First-principles data

Task: estimate the r2SCAN meta-GGA result for BeSiO3 (Aem2).
Answer: cell volume per atom 10 Å3/atom

Task: estimate the r2SCAN meta-GGA result for CeFeO$_{3}$ (Pnma).
Answer: cell volume per atom 12 Å3/atom

Task: estimate the DFT (PBE) result for CrGeWO$_{6}$ (P4$_{2}$nm).
Answer: computed direct band gap 0.60 eV

Task: estimate the r²SCAN+rVV10 result for RbOH·3H$_{2}$O (P1).
Answer: magnetic moment 0.0 μB/atom

Q: What does r2SCAN meta-GGA give for CaRuRh$_{2}$B$_{2}$ (Cmmm)?
A: The formation energy from the elements is -0.6 eV atom⁻¹.

Task: estimate the r²SCAN+rVV10 result for La$_{2}$Th$_{4}$Pb$_{2}$C (I4/mmm).
Answer: theoretical density 10.56 g/cm³, energy above the convex hull of competing phases 198 meV atom⁻¹, cohesion energy 5.61 eV atom⁻¹ and N(E$_{F}$) 1.17 per eV per atom

Task: estimate the r2SCAN meta-GGA result for Mn2Ni2GeSb (P-4m2).
Answer: theoretical density 7.41 g/cm³, energy above the convex hull of competing phases 54 meV atom⁻¹, cohesion energy 3.99 eV atom⁻¹ and N(E$_{F}$) 0.41 per eV per atom

Task: estimate the r²SCAN+U result for NiFeReO$_{6}$ (P$\bar{4}$2$_{1}$m).
Answer: formation energy from the elements -1.6 eV atom⁻¹

Task: estimate the r²SCAN+rVV10 result for Ba$_{3}$SiO (Pm$\bar{3}$m).
Answer: magnetic moment 0.0 μB/atom

Q: What does r2SCAN meta-GGA give for ScHfRh$_{2}$ (Fm$\bar{3}$m)?
A: The theoretical density is 10.54 g/cm³, the cohesion energy is 6.31 eV atom⁻¹ and the N(E$_{F}$) is 0.78 per eV per atom.

Task: estimate the r²SCAN+rVV10 result for RbNiIO$_{6}$ (P312).
Answer: formation energy from the elements -0.9 eV atom⁻¹

Task: estimate the r2SCAN meta-GGA result for Li$_{4}$Rh$_{8}$Sn$_{3}$ (Pm$\bar{3}$m).
Answer: cell volume per atom 15 Å3/atom